{"compound": "first intermediate in the aqueous cleavage of the Si-N bond of Si(NH2)(OH)2-NHSiH3 (a cluster model of silicon nitride) by water", "system": "3 further explicit waters, in pure water, associative path; at this point: adduct", "method": "ωB97M-V/SMD//B3LYP-D4", "WBI(Si–N_leaving)": 0.74, "IAO atomic charge at the Si centre [e]": 1.81, "IAO atomic charge on the departing N atom [e]": -1.19}
{"compound": "the seventh intermediate in the aqueous cleavage of the Si-N bond of SiF2-NH in the ring SiF2NH(SiH2NH)2 (a cluster model of silicon nitride) by acid hydrolysis with H3O⁺", "system": "3 further explicit waters, etchant at 1 mol/L, associative path; at this point: adduct", "method": "ωB97M-V/SMD//B3LYP-D4", "WBI(Si–N_leaving)": 0.42, "IAO atomic charge at the Si centre [e]": 1.88, "IAO atomic charge on the departing N atom [e]": -0.94}
{"compound": "first intermediate in the aqueous cleavage of the Si-N bond of Si(NHSiH3)2F-NHSiH3 (a cluster model of silicon nitride) by OH⁻ with N(CH3)4⁺", "system": "3 further explicit waters, etchant at 1 mol/L, its parts already together, associative path; at this point: adduct", "method": "ωB97M-V/SMD//B3LYP-D4", "WBI(Si–N_leaving)": 0.69, "IAO atomic charge at the Si centre [e]": 1.76, "IAO atomic charge on the departing N atom [e]": -1.16, "Wiberg bond index of the newly formed Si–O bond": 0.55}
{"compound": "the first transition state in the aqueous cleavage of the Si-N bond of Si(NHSiH3)(OSiH3)(OH)-NHSiH3 (a cluster model of silicon oxynitride) by acid hydrolysis with H3O⁺", "system": "3 further explicit waters, etchant at 1 mol/L, associative path; at this point: Si-O forms", "method": "ωB97M-V/SMD//B3LYP-D4", "WBI(Si–N_leaving)": 0.49, "IAO atomic charge at the Si centre [e]": 1.84, "IAO atomic charge on the departing N atom [e]": -0.94, "WBI(Si–O, forming)": 0.17}
{"compound": "second transition state in the aqueous cleavage of the Si-N bond of Si(NH2)2F-NH2 (a cluster model of silicon nitride) by acid hydrolysis with H3O⁺", "system": "3 further explicit waters, etchant at 1 mol/L, associative path; at this point: H transfer", "method": "ωB97M-V/SMD//B3LYP-D4", "WBI(Si–N_leaving)": 0.43, "IAO atomic charge at the Si centre [e]": 1.82, "IAO atomic charge on the departing N atom [e]": -0.77}
{"compound": "second intermediate in the aqueous cleavage of the Si-N bond of Si(NHSiH3)3-NH2 (a cluster model of silicon nitride) by HO2⁻ (keeping its O-O bond)", "system": "3 further explicit waters, etchant at 1 mol/L, associative path; at this point: adduct", "method": "ωB97M-V/SMD//B3LYP-D4", "WBI(Si–N_leaving)": 0.40, "IAO atomic charge at the Si centre [e]": 1.71, "IAO atomic charge on the departing N atom [e]": -0.77, "Wiberg bond index of the newly formed Si–O bond": 0.55}
{"compound": "fifth transition state in the aqueous cleavage of the Si-N bond of Si(NH2)F2-N(SiH3)2 (a cluster model of silicon nitride) by H3PO4", "system": "3 further explicit waters, etchant at 1 mol/L, associative path; at this point: H transfer", "method": "ωB97M-V/SMD//B3LYP-D4", "WBI(Si–N_leaving)": 0.45, "IAO atomic charge at the Si centre [e]": 1.87, "IAO atomic charge on the departing N atom [e]": -1.07}
{"compound": "third transition state for Si–N bond cleavage by aqueous H3PO4 in the silicon nitride cluster model Si(NH2)F2-NH2", "system": "3 further explicit waters, etchant at 1 mol/L, associative path; at this point: H transfer", "method": "ωB97M-V/SMD//B3LYP-D4", "WBI(Si–N_leaving)": 0.45, "IAO atomic charge at the Si centre [e]": 1.96, "IAO atomic charge on the departing N atom [e]": -0.78}